Simulation summary

When the rubidium neptunium hafnium oxide Rb₂Np₃HfO₁₂ [R3̄m, no. 166] is calculated with r2SCAN shifted to the HSE06 gap, the refractive index perpendicular to the c axis at 589 nm is 2.06 and the n_c(589 nm) is 2.04.
We ran r2SCAN shifted to the HSE06 gap on Li5NI2 [Immm] and found that its refractive index at 589 nm for light polarized along a is 2.01, its index of refraction along b at a wavelength of 589 nm is 2.05 and its n_c(589 nm) is 2.02.